Computed values

hydroxylated α-cristobalite SiO2(101) (4.9 OH/nm², single silanols), etch step (*O)SiF2(CH3) + HF(g) + NH3(g) → *OH + NH3(g) + SiF3(CH3)(g) (HF breaking the last Si-O back bond, with NH3 as the proton's relay), simulation box with 1.63 nm² in-plane area by HSE06-D3(BJ)//r2SCAN+rVV10 -> calculated band gap of the thin slab before the reaction step, including surface states 7.76 eV, position of the slab's highest filled level prior to reaction, with the vacuum level set to zero -9.05 eV, vacuum-referenced lowest unoccupied eigenvalue of the slab prior to the step -1.29 eV, calculated band gap E_g of the thin slab after reaction (surface states included, any gas-phase product removed) 7.57 eV, slab HOMO energy vs. vacuum after reaction, with any gas-phase product removed -9.02 eV, slab LUMO energy vs. vacuum after reaction, with any gas-phase product removed -1.44 eV
hydrogen-passivated Si0.5Ge0.5(100)-2×1 surface with a single H bonded to every dimer atom, etch step (*Ge)(*Si)(*SiH)GeF + HF(g) + H2O(g) → (*Si)(*SiH)GeF2 + *GeH + H2O(g) (HF breaking the Ge-Ge back bond, with H2O as the proton's relay), reactive Ge (initial bond lengths to F, Si, Si, Ge of 1.77, 2.40, 2.47, 2.44 Å), scission of the 2.44 Å bond, 1.22 nm² supercell by HSE06-D3(BJ)//r2SCAN+rVV10 (remark: its k-points omit Γ, so the gap may be too wide; one random arrangement of the alloy) -> calculated band gap of the thin slab before the reaction step, including surface states 2.03 eV, position of the slab's highest filled level prior to reaction, with the vacuum level set to zero -5.59 eV, vacuum-referenced lowest unoccupied eigenvalue of the slab prior to the step -3.56 eV, calculated band gap E_g of the thin slab after reaction (surface states included, any gas-phase product removed) 2.16 eV, slab HOMO energy vs. vacuum after reaction, with any gas-phase product removed -5.86 eV, slab LUMO energy vs. vacuum after reaction, with any gas-phase product removed -3.70 eV